Calculated properties

Ti(10-10)/BeO(11-20) interface / r2SCAN+rVV10 (remark: this method failed a lab check: work of separation) / interface separation energy: 1.46 J/m2
IrO2(110)/CoSi2(110) interface / r2SCAN+rVV10 / interface separation energy: 3.10 J/m2 / shortest interatomic distance across the interface: 1.77 angstrom / contact potential difference (CPD): 0.999 eV
PbS(100)/RbDyO2(0001) interface / r2SCAN+rVV10 / interface separation energy: 0.262 J/m2 / shortest interatomic distance across the interface: 3.63 angstrom / interface dipole potential step ΔV: 1.71 eV
SnO2(101)/InGaO3(0001) interface, lattice match 2 / r2SCAN+rVV10 / interface separation energy: 1.97 J/m2 / shortest interatomic distance across the interface: 1.91 angstrom / interface dipole potential step ΔV: 0.432 eV